DFT results

Ru2RhAl3 (P-3m1, No. 164), (10-10) slab, film thickness 7.3 Å by mBEEF (remark: doubtful: it includes the strain energy of another functional's geometry) → E_surf 2.88 J/m2
YbScBi4O8I2 (I4/mmm) by r2SCAN → heat of formation -1.93 eV atom⁻¹
Heusler MnCo2Si, As_Si, site fraction 1/8 by AM05 (remark: doubtful: it includes the strain energy of another functional's geometry) → substitutional energy 1.35 eV
BaRhBiO6 (P312) by r2SCAN+rVV10 → maximum local spin moment 0.981 Bohr magnetons